Simulation summary

Within optB86b-vdW, zinc-blende boron nitride is found to have a bulk modulus K of 375 GPa. In the lab, BN (F-43m) shows a bulk modulus of 370 GPa (cubic).

Within DFT (PBEsol), Cs2Hg6S7 [P42nm] is found to have a heat of formation of -0.46 eV/atom.